First-principles data

We ran r2SCAN meta-GGA on Dy2Ni2Al (space group Immm, orthorhombic) and found that its N_5d(E_F) of Dy in states/(eV·Dy atom) is 0.51, its N_3d(E_F) of Ni in states/(eV·Ni atom) is 0.45 and its N_3p(E_F) of Al in states/(eV·Al atom) is 0.60.
We ran r2SCAN meta-GGA on Sc2CrZrS6 (space group R3, rhombohedral) and found that its N_3d(E_F) of Sc in states/(eV·Sc atom) is 0.23, its N_3d(E_F) of Cr in states/(eV·Cr atom) is 1.12, its N_4d(E_F) of Zr in states/(eV·Zr atom) is 0.66 and its N_3p(E_F) of S in states/(eV·S atom) is 0.086.